Computed values

amorphous In-Ga oxide (In:Ga = 2:1), In atom (bonded to 6 O; 3.32 Å from the defect) at interstitial H (charge -1; as H on metal; nearest metals Ga at 1.8 Å, In at 1.9 Å, Ga at 2.5 Å, Ga at 2.9 Å and Ga at 3.1 Å) / HSE06 on r²SCAN geometries (remark: such values missed their lab check, which had only other elements; a learned potential made the glass; usually not the lowest form at this charge) / quadrupole coupling constant C_Q of ¹¹⁵In: -291 MHz
a-InGaZnO (In:Ga:Zn = 2:1:3), In atom (bonded to 5 O; to 6 O without the defect; 2.21 Å from the defect) at an O vacancy (charge +2; the missing O was bonded to 3 In and 1 Ga; nearest metals In at 2.2 Å, In at 2.3 Å, In at 2.5 Å, Ga at 2.6 Å and Ga at 3.1 Å) / LAK on r²SCAN geometries (remark: such values missed their lab check, which had only other elements; a learned potential made the glass) / quadrupole coupling constant C_Q of ¹¹⁵In: 218 MHz
a-InGaZnO (In:Ga:Zn = 2:1:1), In atom (bonded to 6 O; 3.62 Å from the defect) at an O vacancy (charge 0; the missing O was bonded to 1 In and 2 Ga; nearest metals In at 1.6 Å, Ga at 1.7 Å, Ga at 2.2 Å, Zn at 3.4 Å and Zn at 3.5 Å) / r2SCAN (remark: such values missed their lab check, which had only other elements; a learned potential made the glass) / quadrupole coupling constant C_Q of ¹¹⁵In: -123 MHz / quadrupole asymmetry parameter η: 0.78
amorphous In-Ga-Zn oxide (In:Ga:Zn = 4:1:1), In atom (bonded to 6 O at 2.08 to 2.30 Å), defect-free, quenched sample 7 / r2SCAN (remark: such values missed their lab check, which had only other elements; a learned potential made the glass) / quadrupole coupling constant C_Q of ¹¹⁵In: 136 MHz / quadrupole asymmetry parameter η: 0.16